Simulation summary

wurtzite AlN doped with 8.33% La on the cation sites, with the dopants aligned in continuous columns along the c axis, unstrained Al44La4N48 supercell by r2SCAN+rVV10 → stiffened longitudinal acoustic velocity along c 10.35 km/s
wurtzite-structure AlN with 16.7% of its cation sites occupied by Sc, (0001) film, 0% biaxial strain, one Al40Sc8N48 SQS by r2SCAN+rVV10 (remark: not checked against measurements) → stiffened longitudinal acoustic velocity along c 9.89 km/s
ZnO in the wurtzite structure, (0001) film, biaxial in-plane strain of -1% by PBEsol (remark: not checked against measurements) → stiffened longitudinal acoustic velocity along c 6.57 km/s
Si-substituted wurtzite AlN (cation-site fraction 6.25%) with compensating cation vacancies (cation-site fraction 2.08%), (0001) film, -2% biaxial strain, one Al44Si3N48 SQS by LDA (remark: not checked against measurements) → stiffened longitudinal acoustic velocity along c 11.33 km/s
wurtzite AlN:Mg,Zr (25 cation% Mg, 25 cation% Zr, dopants filling adjacent basal cation planes sequentially), unstrained Al24Mg12Zr12N48 supercell by PBEsol → stiffened longitudinal acoustic velocity along c 7.89 km/s
wurtzite GaN co-doped with Zn (16.7% of cation sites) and Si (16.7% of cation sites), (0001) film, -2% biaxial strain, one Ga32Zn8Si8N48 SQS by LDA (remark: not checked against measurements) → stiffened longitudinal acoustic velocity along c 8.62 km/s
wurtzite GaN with Ca on 16.7% of the cation sites and Hf on 16.7% of the cation sites, (0001) film at -2% biaxial strain, one quasi-random Ga32Ca8Hf8N48 cell by r2SCAN+rVV10 (remark: not checked against measurements) → stiffened longitudinal acoustic velocity along c 6.49 km/s
wurtzite GaN co-doped with Mg (16.7% of cation sites) and Ti (16.7% of cation sites), (0001) film, -2% biaxial strain, one Ga32Mg8Ti8N48 SQS by r²SCAN (remark: not checked against measurements) → stiffened longitudinal acoustic velocity along c 8.02 km/s
wurtzite Al0.75Sc0.25N with O on 6.25% of the anion sites and compensating vacancies on 2.08% of the cation sites, (0001) film at -1% biaxial strain, one quasi-random Al35Sc12N45O3 cell by PBEsol (remark: not checked against measurements) → stiffened longitudinal acoustic velocity along c 9.22 km/s
AlN in the wurtzite structure, variable-cell relaxation to zero stress by HSE06 → stiffened longitudinal acoustic velocity along c 11.17 km/s
wurtzite-structure Ga0.75Sc0.25N with 12.5% of its cation sites occupied by B, relaxed lattice parameters and positions (zero stress), one Ga30Sc12B6N48 SQS, no configurational averaging by PBEsol (remark: not checked against measurements) → stiffened longitudinal acoustic velocity along c 7.25 km/s
wurtzite GaN co-doped with Mg (16.7% of cation sites) and Nb (8.33% of cation sites), relaxed lattice parameters and positions (zero stress), one Ga36Mg8Nb4N48 SQS, no configurational averaging by r²SCAN (remark: not checked against measurements) → stiffened longitudinal acoustic velocity along c 7.61 km/s
wurtzite-structure Al0.83Sc0.17N with 16.7% of its cation sites occupied by Gd, relaxed lattice parameters and positions (zero stress), one Al32Sc8Gd8N48 SQS, no configurational averaging by HSE06 → stiffened longitudinal acoustic velocity along c 7.73 km/s
wurtzite GaN co-doped with Ca (16.7% of cation sites) and Ge (16.7% of cation sites), relaxed lattice parameters and positions (zero stress), one Ga32Ca8Ge8N48 SQS, no configurational averaging by HSE06 (remark: not checked against measurements) → stiffened longitudinal acoustic velocity along c 7.31 km/s
wurtzite AlN co-doped with Be (8.33% of cation sites) and Zr (8.33% of cation sites), relaxed lattice parameters and positions (zero stress), one Al40Be4Zr4N48 SQS, no configurational averaging by r²SCAN → stiffened longitudinal acoustic velocity along c 9.78 km/s
wurtzite-structure GaN with 16.7% of its cation sites occupied by Y, (0001) film, -3% biaxial strain, one Ga40Y8N48 SQS by r2SCAN+rVV10 (remark: not checked against measurements) → stiffened longitudinal acoustic velocity along c 7.53 km/s
wurtzite-structure GaN with 8.33% of its cation sites occupied by B, (0001) film, 0% biaxial strain, one Ga44B4N48 SQS by LDA (remark: not checked against measurements) → stiffened longitudinal acoustic velocity along c 8.32 km/s
wurtzite ZnO with Be on 33.3% of the cation sites, stress-free, one quasi-random Zn32Be16O48 cell by r²SCAN (remark: not checked against measurements) → stiffened longitudinal acoustic velocity along c 7.02 km/s
wurtzite AlN co-doped with Mg (16.7% of cation sites) and Hf (16.7% of cation sites), (0001) film, +1% biaxial strain, one Al32Mg8Hf8N48 SQS by LDA (remark: not checked against measurements) → stiffened longitudinal acoustic velocity along c 7.36 km/s
wurtzite AlN carrying Mg on the cation sublattice at 2.08% site occupancy and O on the anion sublattice at 2.08% site occupancy, relaxed lattice parameters and positions (zero stress), one Al47MgN47O SQS, no configurational averaging by r²SCAN → stiffened longitudinal acoustic velocity along c 11.10 km/s
wurtzite AlN with Er on 25% of the cation sites, stress-free, one quasi-random Al36Er12N48 cell by LDA → stiffened longitudinal acoustic velocity along c 7.35 km/s
Sn-substituted wurtzite Zn0.67Mg0.33O (cation-site fraction 2.08%) with compensating cation vacancies (cation-site fraction 2.08%), relaxed lattice parameters and positions (zero stress), one Zn30Mg16SnO48 SQS, no configurational averaging by LDA (remark: not checked against measurements; linear only in small strains) → stiffened longitudinal acoustic velocity along c 6.00 km/s
wurtzite-structure GaN with 16.7% of its cation sites occupied by La, (0001) film, +3% biaxial strain, one Ga40La8N48 SQS by r²SCAN (remark: not checked against measurements) → stiffened longitudinal acoustic velocity along c 6.72 km/s
wurtzite-structure ZnO with 50% of its cation sites occupied by Mg, (0001) film, -1% biaxial strain, one Zn24Mg24O48 SQS by PBEsol (remark: not checked against measurements) → stiffened longitudinal acoustic velocity along c 7.16 km/s
wurtzite-structure AlN with 33.3% of its cation sites occupied by In, (0001) film, -3% biaxial strain, one Al32In16N48 SQS by PBEsol (remark: not checked against measurements) → stiffened longitudinal acoustic velocity along c 8.74 km/s
wurtzite-structure Al0.67Sc0.33N with 12.5% of its cation sites occupied by La, relaxed lattice parameters and positions (zero stress), one Al26Sc16La6N48 SQS, no configurational averaging by LDA → stiffened longitudinal acoustic velocity along c 7.55 km/s
wurtzite-structure Al0.67Sc0.33N with 12.5% of its cation sites occupied by Gd, relaxed lattice parameters and positions (zero stress), one Al26Sc16Gd6N48 SQS, no configurational averaging by HSE06 → stiffened longitudinal acoustic velocity along c 7.57 km/s
wurtzite-structure Zn0.67Mg0.33O with 8.33% of its cation sites occupied by Ca, relaxed lattice parameters and positions (zero stress), one Zn28Mg16Ca4O48 SQS, no configurational averaging by LDA (remark: not checked against measurements) → stiffened longitudinal acoustic velocity along c 6.64 km/s
wurtzite AlN carrying Hf on the cation sublattice at 4.17% site occupancy and C on the anion sublattice at 4.17% site occupancy, relaxed lattice parameters and positions (zero stress), one Al46Hf2C2N46 SQS, no configurational averaging by HSE06 → stiffened longitudinal acoustic velocity along c 10.26 km/s
wurtzite AlN with Zn on 4.17% of the cation sites and Hf on 4.17% of the cation sites, stress-free, one quasi-random Al44Zn2Hf2N48 cell by r2SCAN+rVV10 → stiffened longitudinal acoustic velocity along c 10.00 km/s
wurtzite Al0.75Sc0.25N co-doped with Zn (4.17% of cation sites) and Zr (4.17% of cation sites), relaxed lattice parameters and positions (zero stress), one Al32Sc12Zr2Zn2N48 SQS, no configurational averaging by r²SCAN → stiffened longitudinal acoustic velocity along c 8.81 km/s
wurtzite AlN carrying Be on the cation sublattice at 2.08% site occupancy and O on the anion sublattice at 2.08% site occupancy, relaxed lattice parameters and positions (zero stress), one Al47BeN47O SQS, no configurational averaging by PBEsol → stiffened longitudinal acoustic velocity along c 10.84 km/s